Calculated properties

## a-Ga-Zn-O (cation ratio Ga:Zn = 5:1), Ga atom (bonded to 4 O; 3.14 Å from the defect) at an O vacancy with one H 2.2 Å away (charge -1; as H on metal; the missing O was bonded to 2 Ga and 1 Zn; the metals nearest to the vacant site are Ga at 1.6 Å, Ga at 1.7 Å, Zn at 2.4 Å, Ga at 3.0 Å and Ga at 3.1 Å)
HSE06 on r²SCAN geometries results
remark: such values missed their lab check; a learned potential made the glass; metals trap two of the electrons
gallium-71 quadrupolar coupling C_Q: -13.0 MHz

## vapor-phase ligand metathesis of SnCl4 with GeH4 giving SnHCl3 and GeH3Cl
ωB97X-D3(BJ) results
Sn-H bond length in the first product (bond formed by the reaction): 1.69 angstrom
Mayer bond order of the new Sn-H bond in the first product: 0.91
Hirshfeld charge of Sn in the first product: 0.55 e
distance between the newly bonded Ge and Cl atoms in the second product: 2.15 angstrom
Ge–Cl Mayer bond order in the second product (new bond): 1.01
Hirshfeld atomic charge of Ge in the second reaction product: 0.33 e